Formula  Symmetry  System  Method  Result
Al4P3As  Amm2  -  GFN1-xTB (tight binding)  lowest q = 0 optical phonon frequency ν_opt (minus sign if imaginary) 68.58 cm-1
wurtzite InP  No. 186  -2.4% strain along [11-20], no Poisson relaxation  GFN1-xTB (tight binding)  lowest q = 0 optical phonon frequency ν_opt (minus sign if imaginary) 41.97 cm-1
ZrSnO4  No. 65  at 2 GPa  DFT-PBEsol  lowest q = 0 optical phonon frequency ν_opt (minus sign if imaginary) 107.3 cm-1
Al7As2Sb5  No. 160  +2% strain along [11-20], no Poisson relaxation  DFT-PBEsol  lowest q = 0 optical phonon frequency ν_opt (minus sign if imaginary) 30.93 cm-1
Zn2SiGeSe6  No. 146  uniaxial strain ∥ [0001]: +1.5%  DFT (LDA)  lowest q = 0 optical phonon frequency ν_opt (minus sign if imaginary) 56.30 cm-1
K2AlH5  No. 123  -  DFT-HSE06  lowest q = 0 optical phonon frequency ν_opt (minus sign if imaginary) 97.70 cm-1
ZrRuC  No. 189  -  DFT-PBEsol  lowest q = 0 optical phonon frequency ν_opt (minus sign if imaginary) 140.1 cm-1
SrTiF6  R-3m  -  DFT-r2SCAN  lowest q = 0 optical phonon frequency ν_opt (minus sign if imaginary) -47.17 cm-1
Cu2CdSiO4  No. 12  -  DFT-PBEsol  lowest q = 0 optical phonon frequency ν_opt (minus sign if imaginary) 87.32 cm-1
Bi2Se2Te  No. 139  -  DFT-r2SCAN  lowest q = 0 optical phonon frequency ν_opt (minus sign if imaginary) -67.71 cm-1
Li2ScBS4  No. 82  in the unit cell of Li2AlBS4  DFT-r2SCAN  lowest q = 0 optical phonon frequency ν_opt (minus sign if imaginary) 107.3 cm-1
KInMo2O8  No. 164  -  DFT-PBEsol  lowest q = 0 optical phonon frequency ν_opt (minus sign if imaginary) 38.79 cm-1; relative permittivity εr (electronic contribution, averaged over directions) 3.102; orientationally averaged refractive index in the long-wavelength limit 1.761; birefringence n∥ − n⊥ relative to the optic axis -0.067
BiBr3  No. 12  -  r²SCAN+rVV10  lowest q = 0 optical phonon frequency ν_opt (minus sign if imaginary) 35.58 cm-1
TiVSi  No. 129  uniaxial strain ∥ [100]: +2%  DFT-PBEsol  lowest q = 0 optical phonon frequency ν_opt (minus sign if imaginary) 163.2 cm-1
YScAg2Ge2  No. 156  -  SevenNet-l3i5 (machine-learned potential)  lowest q = 0 optical phonon frequency ν_opt (minus sign if imaginary) 73.53 cm-1
HfTaWMo  No. 47  -  DFT-PBEsol  lowest q = 0 optical phonon frequency ν_opt (minus sign if imaginary) 118.1 cm-1; λep 0.766; electron mean free path λ (300 K) 4.734 nm